DFT results

Compound & Symmetry & Case & Method & Surface energy γ [J/m2] \\
\hline
Au$_{2}$Ga$_{2}$Sn (0001) surface & P6$_{3}$/mmc, #194 & 19.1 Å film & DFT (r2SCAN) & 0.8 \\
Ca6PdAu5 & Cmmm & (010) surface, 15.1 Å film & DFT (r2SCAN) & 0.7 \\